tetragonal AuO (space group I4_1/a, tetragonal), F on the O site, on 1 of 16 sublattice sites | DFT-LDA | calculated energy of the lowest unoccupied state relative to the highest occupied state 0.000 eV
orthorhombic CaO2 (space group Immm, orthorhombic) | GAM | calculated band gap 2.20 eV